According to r²SCAN, the W_Mo–F_Mo pair (with F off-center) in cubic molybdenum (#229) (108-site supercell, 3.44 Å apart, on lattice sites 2.73 Å apart, sharing no host neighbours, F beside 5 Mo) has a nearest F–Mo separation of 2.18 Å and a distance of the fluorine atom from its nominal lattice position of 1.05 Å.